crystal, symmetry, system, theory, remark, gallium-69 contact hyperfine constant [MHz], anisotropic part (A∥ − a_iso)/2 of the ⁶⁹Ga hyperfine interaction [MHz]
monoclinic IGZO (InGaZnO4), "P2/m, monoclinic", "zinc-site aluminum next to an oxygen interstitial (Al_Zn–O_i), Ga and Zn ordered in rows, charge 0, spin 1/2, about C1 symmetry, nucleus: Ga with 4 O at 1.82 to 1.91 Å, 3.43 Å from the atom with the most spin", HSE06, this charge is never the stable one; the isotropic part lacks core polarization, -41.0, 3.30